DFT results

Calculations on a free-standing (011) slab of polar orthorhombic (Pca21) Hf0.5Zr0.5O2 with 8 cation layers (polar axis c, Hf and Zr in alternate planes, with 1 × (O replaced by 2 F) on each face per 37 Å² cell, faces named by its polarization as cut) with PBEsol on r2SCAN+rVV10 geometries (remark: not checked against measurements) yield an E(parent bulk) − E(monoclinic P21/c bulk) of 55.2 meV per cation.
Calculations on a free-standing (100) slab of polar orthorhombic (Pca21) ZrO2 with 4 cation layers (polar axis c, bare) with r2SCAN on r2SCAN+rVV10 geometries (remark: not checked against measurements) yield an E(parent bulk) − E(monoclinic P21/c bulk) of 50.0 meV per cation.
Calculations on a free-standing (101) slab of polar orthorhombic (Pca21) HfO2 with 6 cation layers (polar axis c, bare) with LDA on r2SCAN+rVV10 geometries (remark: not checked against measurements) yield an E(parent bulk) − E(monoclinic P21/c bulk) of 48.6 meV per cation.